Calculated properties

| Crystal | Symmetry | Functional | K0 [GPa] |
|---|---|---|---|
| W2Hf3C5 | R-3m | PET-OMat-S (machine-learned potential) | 274 |